Calculated properties

When a (110)-oriented film of Al2FeMn (about 8 Å thick, with Ru for the outermost Fe) is calculated with PBEsol+DMFT, the largest lasting magnetic moment of any d shell in the paramagnetic regime is 2.998 μ_B and the largest instantaneous d-electron local moment is 3.246 μ_B. When the point defect W(Ta) in CoTa2 (I4/mcm) (1 in 16) is calculated with PBEsol+DMFT, the largest lasting magnetic moment of any d shell in the paramagnetic regime is 0.085 μ_B and the largest instantaneous d-electron local moment is 1.438 μ_B.